DFT results

HSE06 hybrid DFT gives beryllium replacing silicon adjacent to beryllium replacing silicon (BeSi–BeSi) in 4H-silicon carbide (lowest-energy configuration for each charge state) (remark: not checked against measurements) a defect relaxation volume for q = 0 of -0.5 Å3, a slope of the defect formation energy versus biaxial strain in the (001) plane (tensile positive) for charge state 0 of 89 meV/%, a strain derivative of the defect formation energy for uniaxial stress along [100] (tensile strain positive), charge state 0, minimum over defect orientations of 4 meV/% and a highest slope of formation energy vs. tensile strain among defect orientations, uniaxial stress along [100], charge 0 of 65 meV/%.
r²SCAN+rVV10 on rescaled rev-vdW-DF2 geometries gives inward diffusion of N at the Si-terminated tetragonal MoSi2(112) surface (1.2 N atoms/nm², from its most stable site up to 2.15 Å deep to that 2.15 to 4.3 Å deep) (remark: not checked against measurements; not the effective barrier, as the route passes a lower minimum that would trap the atom) an energy of the saddle point relative to the starting site, without zero-point energy of 1.43 eV.
RPBE//rev-vdW-DF2 predicts that the reaction COH* → OH* + C* on Al/Cu-terminated η2-CuAl(001) (axes b < c < a) (remark: not checked against measurements) has a reaction energy at infinite separation of the adsorbed species of -1.69 eV.
r2SCAN meta-GGA gives fluorine in an interstitial position adjacent to a substitutional bismuth impurity (F_i–Bi_Ge) in germanium-I (at the measured lattice, charge 0, atom: Ge with 1 F at 1.94 Å, 3 Ge at 2.45 Å and 1 Bi at 2.80 Å, 1.9 Å from the defect) a ground-state q_Bader(Ge) of 0.37 e and a Bader charge difference Δq of Ge (defective minus pristine crystal) of 0.37 e.